Computed values

At the RPBE + harmonic transition-state theory on rescaled rev-vdW-DF2 geometries and vibrations level, inward diffusive transport of F at the mixed Si–Ti termination of Ti5Si3(0001) (F coverage 2.1 atoms/nm², from the most stable surface site to the most stable subsurface site up to 2.15 Å deep) (remark: not checked against measurements; not fully relaxed) shows a log₁₀ k (T = 200 °C, k in s⁻¹) of -9.0, a log₁₀ k (T = 300 °C, k in s⁻¹) of -5.2 and a log₁₀ k (T = 400 °C, k in s⁻¹) of -2.6.
At the RPBE + harmonic transition-state theory on rescaled rev-vdW-DF2 geometries and vibrations level, outward H diffusion at Ru(10-11) (10 H per cell (15.1 nm⁻²), the most weakly bound one diffusing out from its most stable site within 2.15 Å depth to the most stable surface site while the others stay on the surface, no tunneling) (remark: not checked against measurements; the saddle leads to a state with another adatom moved) shows a log₁₀ k (T = 200 °C, k in s⁻¹) of 7.9, a log₁₀ k (T = 300 °C, k in s⁻¹) of 8.8 and a log₁₀ k (T = 400 °C, k in s⁻¹) of 9.5.
At the r²SCAN+rVV10 + harmonic transition-state theory on rescaled rev-vdW-DF2 geometries and vibrations level, outward diffusion of F at the Al-terminated Al3Ti(110) surface (the most weakly bound atom of an adsorbed layer of 5.7 F atoms/nm² (4 per cell), with the others left on the surface, from its most stable site up to 2.15 Å deep to that on the surface) (remark: not checked against measurements; a lower route may have been missed) shows a log₁₀ k (T = 200 °C, k in s⁻¹) of -0.5, a log₁₀ k (T = 300 °C, k in s⁻¹) of 1.8 and a log₁₀ k (T = 400 °C, k in s⁻¹) of 3.4.
According to BEEF-vdW + harmonic transition-state theory on rescaled rev-vdW-DF2 geometries and vibrations, near-surface diffusion of atomic F into the Cu(100) slab (the most weakly bound atom of an adsorbed layer of 10.2 F atoms/nm² (6 per cell), with the others left on the surface, from its most stable site on the surface to that 2.15 to 4.3 Å deep) (remark: not checked against measurements; a lower route may have been missed; rough, as the saddle is mainly a motion of other atoms; the saddle leads to a state with another adatom moved) has a log₁₀ k (T = 200 °C, k in s⁻¹) of -11.8, a log₁₀ k (T = 300 °C, k in s⁻¹) of -7.6 and a log₁₀ k (T = 400 °C, k in s⁻¹) of -4.7.
At the BEEF-vdW + harmonic transition-state theory on rescaled rev-vdW-DF2 geometries and vibrations level, near-surface S diffusion into the Si-terminated Mo3Si(110) slab (1.5 S/nm², most stable site at depth ≤ 2.15 Å → most stable site at 2.15–4.3 Å depth) (remark: not checked against measurements; a host atom moved far off its site; metastable, as a structure with a displaced host atom lies lower) shows a log₁₀ k (T = 200 °C, k in s⁻¹) of -14.6, a log₁₀ k (T = 300 °C, k in s⁻¹) of -9.9 and a log₁₀ k (T = 400 °C, k in s⁻¹) of -6.6.
At the RPBE + harmonic transition-state theory on rescaled rev-vdW-DF2 geometries and vibrations level, outward H diffusion at Rh(100) (9 H per cell (15.5 nm⁻²), the most weakly bound one diffusing out from its most stable site within 2.15 Å depth to the most stable surface site while the others stay on the surface, no tunneling) (remark: not checked against measurements) shows a log₁₀ k (T = 200 °C, k in s⁻¹) of 9.9, a log₁₀ k (T = 300 °C, k in s⁻¹) of 10.4 and a log₁₀ k (T = 400 °C, k in s⁻¹) of 10.7.
At the transition-state theory on r²SCAN+rVV10 level, the reaction Ge-Se + HF → Ge-F + H-Se of one molecule with one Ge-Se bond in GeSe2 (amorphous) (attack on Ge bonded to 4 Se, cleaving one typical 2.38 Å bond to Se that bridges 2 Ge at 80°) (remark: not checked against measurements; a learned potential made the glass; may be several orders of magnitude too high; no tunnelling or back reaction) shows a common logarithm of the rate constant in s⁻¹ at T = 25 °C, given a molecule neighboring the bond of -7.9 and a log₁₀ k_eff (effective rate per bond in s⁻¹, equilibrium with 1 bar gas, 25 °C) of -8.5.
At the BEEF-vdW + harmonic transition-state theory on rescaled rev-vdW-DF2 geometries and vibrations level, diffusion of subsurface B toward the stepped Ir(211) surface (boron at 1.4 atoms per nm², moving from its lowest energy minimum at depths of 2.15 to 4.3 Å to its lowest at depths up to 2.15 Å) (remark: not checked against measurements) shows a log₁₀ k (T = 200 °C, k in s⁻¹) of -5.1, a log₁₀ k (T = 300 °C, k in s⁻¹) of -1.9 and a log₁₀ k (T = 400 °C, k in s⁻¹) of 0.4.